Simulation summary

* La11Ni4Ge6 in C2/m, monoclinic: r²SCAN DOS at the Fermi level 0.52 per eV per atom
* Sc2RuAl in P4/mmm, tetragonal: r²SCAN minimum Sc–Al interatomic distance 2.84 Å, minimum Sc–Ru interatomic distance 2.84 Å
* BaCaSn in P-62m: HSE06 calculated band gap 0.00 eV
* SrAg4In in F-43m, cubic: r²SCAN Ag–Ag nearest-neighbor distance 2.82 Å, minimum Ag–In interatomic distance 3.32 Å, minimum Sr–Ag interatomic distance 3.32 Å